We ran PBEsol+SOC on BaSrCrNbO₆ (F-43m) (remark: not the ground state; doubtful: it includes the strain energy of another functional's geometry) and found that its energy of mixing from Ba2CrNbO6 and Sr2CrNbO6 in the Fm-3m structure is 5.164 meV/atom.